compound	space group	system	experiment	functional	remark	result
Rb2LiCdF6	No. 225	neutral native Rb interstitial (Rb_i), 40-atom supercell, referenced to the pure elements	-	r²SCAN	-	E_form -1.70 eV
CaRuB	No. 129	-	-	WC	-	electronic density of states near the Fermi level (within about 0.4 eV) 0.581 states/eV per atom
InAl4As3Sb2	No. 44	-	-	PET-OMAD-S (machine-learned potential)	-	heat of formation -0.24 eV atom⁻¹
RbPt2Se3	No. 166	neutral vacant Se site (Va_Se), supercell of 24 atoms	-	HSE06	-	computed largest spacing between adjacent energy levels near the Fermi level 0.348 eV; computed energy of the lowest unoccupied state relative to the highest occupied state 0.348 eV
Ni2MnGa	No. 139	(100) slab, thickness t = 5.6 Å	-	WC	-	electron work function 4.28 eV
Ti2Ga3	P4/m	(110) surface, 17.6 Å film	-	LDA	-	electronic density of states near the Fermi level (within about 0.2 eV) 0.702 states/eV per atom
Cu2SnTe3	Imm2	(100) surface, 6.5 Å film	-	HSE06	doubtful: it includes the strain energy of another functional's geometry	γ_surf 0.36 J m⁻²
YTaO4	No. 109	(110) slab, thickness t = 12.2 Å	-	rMS-RPBEl	doubtful: it includes the strain energy of another functional's geometry	γ_surf 0.57 J m⁻²
beta-NaGaO2	-	(010) slab, thickness t = 3.6 Å	-	HSE03	doubtful: it includes the strain energy of another functional's geometry	γ_surf 1.13 J m⁻²
TiNb5Mo6	Immm	neutral Mo vacancy (next to 6 Nb and 2 Ti), 24-atom cell	-	r²SCAN	-	average outward displacement of the defect's nearest neighbors -0.034 angstrom; maximum host-atom displacement Δr_max 0.046 angstrom
CrSi2-type TaGe2	-	-	band gap 0 eV (C40, a metal, no gap)	MS-B86bl	-	computed electronic band gap 0.00 eV
Zr4NbN4	I4/m	neutral Zr interstitial, 36-atom cell, from the pure elements	-	LDA	doubtful: it includes the strain energy of another functional's geometry	E_form 7.21 eV
vacancy-ordered double perovskite Rb2PdBr6	-	(110) slab, thickness t = 3.6 Å	-	HSE06	-	computed electronic band gap 2.23 eV
YPtAg2	I4/mmm	-	-	PBEsol	-	Debye temperature from elastic constants 235.2 K
Ti6CN2O3	No. 12	(100) slab, thickness t = 6.4 Å	-	HSE12	-	electronic density of states near the Fermi level (within about 0.2 eV) 0.296 states/eV per atom
Ag12InSn3	No. 123	neutral vacant Sn site (Va_Sn) (site 1 of 2), supercell of 32 atoms	-	AM05	doubtful	electronic density of states near the Fermi level (within about 0.4 eV) 0.329 states/eV per atom
YO2	C2/m	(010) surface, 7.4 Å film	-	HISS	-	IP 5.66 eV
Ti7WCu8	No. 38	neutral vacant Ti site (Va_Ti) (site 5 of 5), supercell of 32 atoms	-	r2SCAN+SOC	-	electronic density of states near the Fermi level (within about 0.4 eV) 0.590 states/eV per atom
Pb3Sn2S2Se3	No. 160	-	-	r²SCAN	-	lattice parameter along the a axis 4.267 angstrom; lattice parameter c 52.26 angstrom
TaWO4	Cm	sheet, 1 layer	-	v2-sregTM	-	electron work function 7.25 eV
cubic BaSnO3	-	Hf on the Sn site (Hf_Sn), on 1 of 8 sublattice sites	-	LDA	doubtful: it includes the strain energy of another functional's geometry	energy of substitution -6.69 eV
Ti2MoGe2	No. 127	(100) slab, thickness t = 13.2 Å	-	LDA	-	electronic density of states near the Fermi level (within about 0.2 eV) 0.734 states/eV per atom
YRuSn3	No. 107	(100) slab, thickness t = 9.3 Å	-	r²SCAN	doubtful: the cells may differ in a second way, such as a distortion that only some of them made, so their differences needn't come from the stated change	electronic density of states near the Fermi level (within about 0.2 eV) 0.506 states/eV per atom
InGaAlAs3	P3m1	neutral As vacancy (next to 3 Al and 1 In), 24-atom cell, from the pure elements	-	HSE06	doubtful: it includes the strain energy of another functional's geometry	E_form 3.90 eV